First-principles data

substrate-free Hf0.5Zr0.5O2 film with a thickness of 6 cation layers, cut parallel to the (100) plane of the polar Pca21 crystal, polar along c, Hf and Zr alternating plane by plane, 1×2 supercell, clean, 2 Dy replacing Hf and 1 missing O per 51 Å² cell, dopants placed in the surface cation layer of the face that had the lower vacuum level prior to doping by LDA on r2SCAN+rVV10 geometries (remark: not checked against measurements; the doped film is only metastable) → solution energy per Dy, taking up bixbyite Dy2O3 and giving off monoclinic HfO2 -0.077 eV per Dy, dopant-induced change in the vacuum energy difference across the slab (surface with higher E_vac before doping minus the opposite surface) 0.92 eV